r2SCAN+SOC predicts that Hg1 Se1 Te4 Zn4 [No. 8] (-0.75% (001) biaxial strain) has a calculated lowest direct band-gap energy E$_{dir}$ of 0.744 eV.

hybrid DFT (HSE06) gives Cl6 Ge1 Na2 Sr1 [No. 146] a calculated lowest direct band-gap energy E$_{dir}$ of 5.108 eV.

sX-LDA predicts that Al1 Cs1 S2 [No. 15] (under uniaxial strain of +1.6% in the [010] direction) has a calculated lowest direct band-gap energy E$_{dir}$ of 3.813 eV.

TPSS gives C2 Cs2 Mg1 O6 [No. 166] a calculated lowest direct band-gap energy E$_{dir}$ of 3.667 eV.

hybrid DFT (HSE06) predicts that NaTlS [P3m1] has a calculated lowest direct band-gap energy E$_{dir}$ of 2.258 eV and a hole effective mass (harmonic mean over directions) of 0.735 m_e.

B1WC predicts that Au1 Ca2 P1 [No. 225] has a calculated lowest direct band-gap energy E$_{dir}$ of 0.834 eV.

hybrid DFT (HSE06) predicts that P1 Pd1 Y1 [No. 216] has a calculated lowest direct band-gap energy E$_{dir}$ of 1.429 eV and a hole effective mass (harmonic mean over directions) of 0.160 m_e.

TASK gives Mg1 S2 Se4 Zn5 [No. 8] a calculated lowest direct band-gap energy E$_{dir}$ of 3.226 eV.

optB88-vdW predicts that S1 Sn7 Te6 [No. 166] (remark: doubtful: the gap is so narrow that the bands may be crossed or inverted) has a calculated lowest direct band-gap energy E$_{dir}$ of 0.060 eV.

hybrid DFT (HSE06) predicts that Mg2 S3 Zn1 [No. 164] has a calculated lowest direct band-gap energy E$_{dir}$ of 3.299 eV.

DFT (r2SCAN) gives Au1 H5 Rb2 [No. 107] (+1.2% (001) biaxial strain) a calculated lowest direct band-gap energy E$_{dir}$ of 1.939 eV.

HISS+SOC predicts that As1 Te2 [No. 12] (cell parameters taken from SbTe$_2$) has a calculated lowest direct band-gap energy E$_{dir}$ of 0.485 eV.